Computed values

* ZrHfN [P3m1], oxygen atom occupying a nitrogen lattice site (O$_\text{N}$), 1 out of 9: DFT (r2SCAN) lattice constant a 3.255 Å, c 5.206 Å, average nearest-neighbor distance at the 6-coordinate dopant site 2.305 Å, relative change in mean atomic volume -0.247 %
* CuBC4N4 [P-43m], In substituting for Cu, 1 in 4: DFT (r2SCAN) lattice constant a 5.433 Å, average nearest-neighbor distance at the 4-coordinate dopant site 2.071 Å, relative change in mean atomic volume 2.665 %